r²SCAN gives the neutral H interstitial in BaHfSe₃ (No. 63) (supercell of 30 atoms) a max. displacement of host atoms of 0.265 Å. r2SCAN+rVV10 predicts that a Fe dopant on a Ru site in CoRu₂ (No. 164) (sublattice concentration 1/18) (remark: doubtful) has a cell spin magnetic moment of 23.46 μB.